DFT results

hybrid DFT (HSE06) predicts that a (100) slab of Ag-Cu compound Ag$_3$Cu (space group P4/nmm, #129) (d$_{slab}$ = 4.3 Å) (remark: doubtful) has a work function of 4.1 eV.